Computed values

Holes in LiYW2O8 [P2/c] was studied in r2SCAN+SOC, where its highest power factor over relaxation time (600 K) equals 15 ×10¹⁰ W/(m K² s) and its highest power factor over relaxation time (900 K) equals 17 ×10¹⁰ W/(m K² s).
Within r2SCAN+SOC, electrons as charge carriers in trigonal lead bismuth telluride (PbBi₄Te₇) [P3̄m1] (remark: The undoped crystal's own electrons and holes change the coefficient by 10 μV/K or more up to 10¹⁹ per cm³ at 300 K, up to 10¹⁹ at 600 K and up to 10²⁰ at 900 K, and the second set's often at heavier doping and lower temperature too. Those values, of which some even have their sign reversed, hang on the gap, and on giving electrons and holes the same relaxation time. r2SCAN usually makes a gap too narrow. HSE06 gives these bands a gap of 0.07 eV) is found to have a highest power factor over relaxation time (300 K) of 5.8 ×10¹⁰ W/(m K² s), a highest power factor over relaxation time (600 K) of 16 ×10¹⁰ W/(m K² s) and a highest power factor over relaxation time (900 K) of 27 ×10¹⁰ W/(m K² s).
Electrons as charge carriers in tetragonal Cd₂SnSiAs₄ [I4̄2m] was studied in HSE06+SOC, where its highest power factor over relaxation time (300 K) equals 3.5 ×10¹⁰ W/(m K² s), its highest power factor over relaxation time (600 K) equals 12 ×10¹⁰ W/(m K² s) and its highest power factor over relaxation time (900 K) equals 26 ×10¹⁰ W/(m K² s).
Within r2SCAN+SOC, holes in K2Cu2GeS4 [P2/c] is found to have a highest power factor over relaxation time (300 K) of 18 ×10¹⁰ W/(m K² s), a highest power factor over relaxation time (600 K) of 20 ×10¹⁰ W/(m K² s) and a highest power factor over relaxation time (900 K) of 19 ×10¹⁰ W/(m K² s).
Holes in hexagonal cadmium selenide (CdSe) [P6₃mc] was studied in r2SCAN+SOC (remark: The undoped crystal's own electrons and holes change the coefficient by 10 μV/K or more up to 10¹⁸ per cm³ at 900 K, and the second set's often at heavier doping and lower temperature too. Those values hang on the gap, and on giving electrons and holes the same relaxation time. r2SCAN usually makes a gap too narrow. HSE06 gives these bands a gap of 1.43 eV), where its highest power factor over relaxation time (900 K) equals 30 ×10¹⁰ W/(m K² s).
Within r2SCAN+SOC, holes in trigonal Bi₄SiSe₇ [P3̄m1] (remark: The undoped crystal's own electrons and holes change the coefficient by 10 μV/K or more up to 10¹⁹ per cm³ at 300 K, up to 10²⁰ at 600 K and up to 10²¹ at 900 K, and the second set's often at heavier doping and lower temperature too. Those values, of which some even have their sign reversed, hang on the gap, and on giving electrons and holes the same relaxation time. r2SCAN usually makes a gap too narrow. HSE06 gives these bands a gap of 0.22 eV) is found to have a highest power factor over relaxation time (300 K) of 18 ×10¹⁰ W/(m K² s), a highest power factor over relaxation time (600 K) of 24 ×10¹⁰ W/(m K² s) and a highest power factor over relaxation time (900 K) of 18 ×10¹⁰ W/(m K² s).
Within HSE06+SOC, electrons in Hg5Te4Se [R3m] is found to have a highest power factor over relaxation time (with a coefficient of at least 100 microvolt per K, 300 K) of 1.6 ×10¹⁰ W/(m K² s) and a highest power factor over relaxation time (with a coefficient of at least 100 microvolt per K, 600 K) of 3.0 ×10¹⁰ W/(m K² s).
Within HSE06+SOC, electrons as charge carriers in hexagonal lanthanum magnesium arsenide (LaMg₃As₃) [P6₃/mmc] is found to have a highest power factor over relaxation time (300 K) of 15 ×10¹⁰ W/(m K² s), a highest power factor over relaxation time (600 K) of 38 ×10¹⁰ W/(m K² s) and a highest power factor over relaxation time (900 K) of 60 ×10¹⁰ W/(m K² s).